Simulation summary

formula; theory; remark; transition-state enthalpy at 298 K (relative to the separated reactants, doublet path, step 2 of 2) [kJ/mol]
gas-phase ligand exchange between ReF₆ and AlH₃ to form ReHF₅ and AlH₂F; PBE0-D3(BJ)//ωB97X-D3(BJ); "not checked against measurements; strong spin-orbit coupling is left out"; -106.1